Simulation summary

compound & case & functional & remark & Bader charge of the attacked Nb [e] & Bader charge of the leaving O [e] \\
\hline
Nb$_{2}$O$_{5}$ with an amorphous structure & reaction Nb-O + H2O → Nb-OH + H-O of one molecule with one Nb-O bond, at one 3.99 Å bond picked for a low transition state, with the attacked Nb bonded to 6 O, and the leaving O to 2 Nb at angles of 55° and 167° to the bond, before the molecule comes & r2SCAN+rVV10 & a learned potential made the glass & 2.81 & -1.05 \\